Computed values

trigonal MgBeMn₂Ga₄Mo₃O₁₆ (P3m1, trigonal) by DFT-r2SCAN (remark: without scattering by spins) -> lattice contribution to the thermal conductivity along a at room temperature (Boltzmann transport, r2SCAN functional) 10.85 W m-1 K-1, phonon thermal conductivity along b at room temperature from r²SCAN Boltzmann transport calculations 10.85 W m-1 K-1, κL along c at room temperature (r2SCAN-BTE) 6.80 W m-1 K-1, isotopically pure average lattice thermal conductivity at room temperature (r2SCAN, BTE) 9.59 W m-1 K-1, LTC in the direction of easiest heat flow at room temperature from the phonon Boltzmann equation at the r2SCAN level 10.85 W m-1 K-1
monoclinic Pd₃SnO₈ (P2₁/c, monoclinic) by DFT-r2SCAN -> lattice contribution to the thermal conductivity along a at room temperature (Boltzmann transport, r2SCAN functional) 28.81 W m-1 K-1, phonon thermal conductivity along b at room temperature from r²SCAN Boltzmann transport calculations 27.90 W m-1 K-1, κL along c at room temperature (r2SCAN-BTE) 34.37 W m-1 K-1, κ-weighted median phonon MFP (r2SCAN, BTE, 300 K) 129.4 nm, isotopically pure average lattice thermal conductivity at room temperature (r2SCAN, BTE) 31.22 W m-1 K-1, four-phonon scattering fraction for heat-carrying modes at room temperature from the Boltzmann transport equation with r2SCAN 4.2 %
NiAs-type MgS by r²SCAN+rVV10 -> lattice contribution to the thermal conductivity along a at room temperature (Boltzmann transport, r2SCAN functional) 9.78 W m-1 K-1, phonon thermal conductivity along b at room temperature from r²SCAN Boltzmann transport calculations 9.78 W m-1 K-1, κL along c at room temperature (r2SCAN-BTE) 11.33 W m-1 K-1, κ-weighted median phonon MFP (r2SCAN, BTE, 300 K) 14.5 nm, isotopically pure average lattice thermal conductivity at room temperature (r2SCAN, BTE) 10.83 W m-1 K-1, four-phonon scattering fraction for heat-carrying modes at room temperature from the Boltzmann transport equation with r2SCAN 14.5 %
tetragonal Co₃AlO₆ (I4₁/amd, tetragonal) by DFT-r2SCAN -> lattice contribution to the thermal conductivity along a at room temperature (Boltzmann transport, r2SCAN functional) 67.53 W m-1 K-1, phonon thermal conductivity along b at room temperature from r²SCAN Boltzmann transport calculations 67.53 W m-1 K-1, κL along c at room temperature (r2SCAN-BTE) 48.19 W m-1 K-1, κ-weighted median phonon MFP (r2SCAN, BTE, 300 K) 294.3 nm, isotopically pure average lattice thermal conductivity at room temperature (r2SCAN, BTE) 61.14 W m-1 K-1, four-phonon scattering fraction for heat-carrying modes at room temperature from the Boltzmann transport equation with r2SCAN 1.3 %